Computed values

formula; space group; system; theory; remark; result
GdFeO3-type LaTiO₃; -; -; HSE06 hybrid DFT; -; DOS near E_F (about ±0.4 eV) 0.300 states/eV per atom
Co₃Pd₂CuSe₈; R3m; neutral Cu antisite on the Pd site (4-fold site), 28-atom cell; r2SCAN meta-GGA; -; DOS near E_F (about ±0.4 eV) 0.354 states/eV per atom
La3Pt2Si4; C2/m; neutral Pt vacancy, 27-atom cell; HSE06 hybrid DFT; -; DOS near E_F (about ±0.4 eV) 0.451 states/eV per atom
Ti₅Se₄; I4/m; Gd dopant on a Ti site (12-fold site), 1 in 15; r2SCAN meta-GGA; -; "DOS near E_F (about ±0.4 eV) 0.702 states/eV per atom; spin polarization near the Fermi level -8.46 %; total spin magnetic moment of the cell 9.902 Bohr magnetons; maximum atom-resolved spin moment 7.000 Bohr magnetons"
Mg₆InAl; P4/mmm; Sn dopant on a Mg site (next to 4 In and 8 Mg), 1 in 24; BLYP; -; DOS near E_F (about ±0.4 eV) 0.418 states/eV per atom
Sn2GeSi2; C2/m; Sb substituting for Ge, 1 in 6; r2SCAN meta-GGA; doubtful; DOS near E_F (about ±0.4 eV) 0.284 states/eV per atom
Mg₂Y₂Cu; C2/c; neutral Y vacancy, 30-atom cell; r²SCAN+SOC; -; DOS near E_F (about ±0.4 eV) 0.792 states/eV per atom
Hf₈C₃N₃S₂; P3̄m1; neutral C vacancy (site 2 of 2), 48-atom cell; DFT (PBEsol); -; DOS near E_F (about ±0.4 eV) 0.274 states/eV per atom